Calculated properties

DD-RSH-CAM predicts that a rhodium atom occupying a tantalum lattice site in orthorhombic tantalum(V) nitride (on the 8f site with 6 N neighbours at a mean 2.09 Å) (remark: this charge state isn't settled) has a minimum Rh–N interatomic distance in charge state +2 of 1.99 Å, a displacement of Rh from the lattice site in charge state +2 of 0.18 Å, a minimum Rh–N interatomic distance in charge state -2 of 2.07 Å and a displacement of Rh from the lattice site in charge state -2 of 0.12 Å.